DFT-HSE06 predicts that Se on O's site in β-Ga2O3 in C2/m (charge +1, spin 1/2, on the O site with 3 Ga at a mean 1.91 Å, about C1 symmetry, nucleus: Ga with 3 O at 1.81 to 1.83 Å and 1 Se at 2.32 Å, 2.32 Å from the atom with the most spin) (remark: this charge is never the stable one) has a ⁶⁹Ga nuclear quadrupole coupling eQV_zz/h of 37.4 MHz, a η_EFG of 0.32, an atomic spin population (Voronoi partitioning) of 0.001 electrons, a s-orbital spin population in the atom's PAW sphere of -0.002 electrons, an integrated p spin density inside the atomic PAW sphere of -0.004 electrons and a Nd↑ − Nd↓ in the atom's PAW sphere of 0.002 electrons.
RPBE ΔSCF on r2SCAN+rVV10 geometries gives an O atom (in C8H21HfO4; bonded to C and Hf; O-C 1.40 Å, O-Hf 1.91 Å) of reacted Hf(OEt)4 (turned into C8H21HfO4 (with H from the slab, on Ru)) on Ru(0001), with a full layer of H in fcc hollows (coverage 0.63 per nm²) (remark: not checked against measurements; other products may be lower) a core-level O 1s binding-energy shift (relative to O bonded to C and Hf in gaseous Hf(OEt)4, a mean over 4 such atoms, after adding the adsorbate-free surface's work function) of -0.88 eV.
transition-state theory on r2SCAN+rVV10 gives the reaction C(CH3)3* → H* + CH2C(CH3)2(g) (β-hydride elimination; the group's β H atom goes to a surface Sb atom that is bonded to its site) at two bonded surface atoms (Ga-C(CH3)3 and bare Sb) on otherwise adsorbate-free GaSb(110) surface (surface cell area 1.58 nm²) (remark: not checked against measurements; a lower path may exist) a lg(k/s⁻¹), path start → TS, at 400 °C of 0.5, a lg(k/s⁻¹), path start → TS, at 550 °C of 2.9 and a lg(k/s⁻¹), path start → TS, at 700 °C of 4.5.
r2SCAN+rVV10 predicts that a surface N atom (bonded to 3 Ti, and to Al of the adsorbate; level with the adsorbate-free surface's top heavy atom) beside the adsorbed product of the step N-H* + AlCl3 → N-AlCl2* + HCl on TiN(111) with a complete NH monolayer at the would-be N positions (adsorbate coverage of 1.08 per nm²) (remark: an idealized termination; the product may have lower forms) has a d_min(N–Ti) of 1.97 Å, a longest N-Ti bond distance of 2.07 Å and a N–Al bond length to the adsorbate of 1.86 Å.
RPBE gives In2O3 in Ia-3 (bixbyite structure, shear on (011) along [1-11], other stress components relaxed) a shear stress based on instantaneous area at a shear strain γ of 1.4% of 0.79 GPa, a shear stress based on instantaneous area at a shear strain γ of 3.5% of 1.96 GPa, a shear stress based on instantaneous area at a shear strain γ of 7% of 3.88 GPa, a shear stress based on instantaneous area at a shear strain γ of 10.5% of 5.74 GPa, a shear stress based on instantaneous area at a shear strain γ of 14% of 7.45 GPa and a shear stress based on instantaneous area at a shear strain γ of 17.5% of 8.87 GPa.
CCSD(T) with measured sublimation enthalpies and rev-vdW-DF2's formation energy of the solid gives the reaction 10 Ti(CH3)Cl3(g) + Si2Cl6(g) + 5 H2(g) → TiSi2(s) + 9 TiCl4(g) + 10 CH4(g) a ΔHr at 298 K of -9.69 eV.
DFT-r2SCAN gives an O atom (bonded to 4 In at 2.07 to 2.36 Å) in In-Ga-Zn oxide (amorphous, 4:1:1 metal atomic ratio) (defect-free, melt-quenched sample 5) (remark: such values missed their lab check; a learned potential made the glass) an electric quadrupole coupling constant C_Q of the O-17 nucleus of 2.83 MHz and a quadrupolar asymmetry of 0.87.
PBEsol on HSE06 geometries gives Fe on Ge's site in rutile GeO2 in P42/mnm (charge -1, spin 5/2, about D2h symmetry, nucleus: Fe with 6 O at 1.96 to 1.99 Å, part of the defect and with the most spin) an atomic spin population (Voronoi partitioning) of 4.048 electrons.
G0W0@ωB97X-D3(BJ)//ωB97X-D3(BJ) gives gaseous 1,3,5-C6H3F3 (name: 1,3,5-trifluorobenzene) an IE of occupied level 1, numbered from the top with degenerate levels merged of 9.8 eV, an IE of occupied level 2, numbered from the top with degenerate levels merged of 12.9 eV, an IE of occupied level 3, numbered from the top with degenerate levels merged of 13.9 eV, an IE of occupied level 4, numbered from the top with degenerate levels merged of 14.2 eV, an IE of occupied level 5, numbered from the top with degenerate levels merged of 15.9 eV and an IE of occupied level 6, numbered from the top with degenerate levels merged of 16.7 eV.
HISS gives an O vacancy next to In replacing Zn in wurtzite OZn in P6_3mc (net spin moment: 0 μB for charge +3, 1 μB for charge +2, metastable defect configuration for charge +2) (remark: one charge is never the lowest (negative U); the pair isn't bound at some charges; one vibration describes it poorly; such values missed their lab check) a Huang–Rhys factor in charge state +3, starting from the geometry of charge state +2 of 75, an accepting-mode phonon energy ħΩ for charge state +3, along the +3/+2 configuration coordinate of 20 meV and an accepting-mode phonon energy ħΩ for charge state +2, along the +3/+2 configuration coordinate of 15 meV.
r2SCAN on r2SCAN+rVV10 geometries gives a surface Mo atom (bonded to 10 Mo, and to Hf of the adsorbate; 0.1 Å below the adsorbate-free surface's top heavy atom) beside intact adsorbed Hf(OtBu)4 on bare Mo(110) (coverage 0.65 per nm²) a Bader atomic charge q(Mo) in the electronic ground state of -0.26 e and a final-state Bader charge of Mo, including the core-hole charge of -0.72 e.
DFT-PBEsol gives cobalt at the coincidence-lattice interface of molybdenum (110) with the nitrogen-terminated (111) face of TiN (Γ = 1/0.98 atoms/nm², 14:13 interface supercell, twisted by 0.8°, TiN lattice strained 0.2% and -2.7%) (remark: the same calculation in r2SCAN missed its lab check; an idealized interface, with no sites tried inside the TiN; the fracture surfaces are metastable) a Δ(2γ_int) per solute atom in the Rice-Wang model, solute on the Mo fracture surface (negative = embrittling) of -0.65 eV.